Simulation summary

We ran r²SCAN on SrLaGaO4 (No. 107) and found that its volume is 13.3 Å³ per atom.

When MgPdAl (No. 62) is calculated with GGA-PBE, the volume is 17.1 Å³ per atom.

When Lu2(NO2)Cl5 (No. 1) is calculated with rev-vdW-DF2, the volume is 24.1 Å³ per atom.

When BaScBr5 (No. 15) is calculated with r2SCAN+rVV10, the volume is 31.3 Å³ per atom.